Calculated properties

C15H12Cl2N2O3 [Cc, monoclinic] by r²SCAN+rVV10 => electron effective mass 2.10 m_e
δ-GeS2 [I41/acd] by r²SCAN+rVV10 => electron effective mass 0.77 m_e
Cs2SrPuO4 [P2/m, monoclinic] by r2SCAN => electron effective mass 3.40 m_e
Rb2NpCl4F2 [C2/m, monoclinic] by r²SCAN+rVV10 => electron effective mass 12.00 m_e